tetragonal Pt₁₂Ga₃Sb (space group P4/mmm) by r2SCAN meta-GGA => nearest neighbours (Pt–Ga) 2.71 Å, nearest neighbours (Pt–Pt) 2.75 Å, nearest neighbours (Pt–Sb) 2.79 Å